{"compound": "bare (0001) surface of α-Al2O3", "system": "recoil ejection of O from the surface, θ = 50° from the outward normal, φ random over open azimuths, O with 3 O-Al surface bonds sitting 0.14 Å beneath the highest atom, ER = 15.08 eV, 1.37 nm² cell, T = 0 K, one trajectory", "method": "r2SCAN molecular dynamics", "oxygen height increase Δh at 52.49 fs [angstrom]": 3.55, "oxygen height increase Δh at 61.26 fs [angstrom]": 4.01, "oxygen height increase Δh at 71.9 fs [angstrom]": 4.53}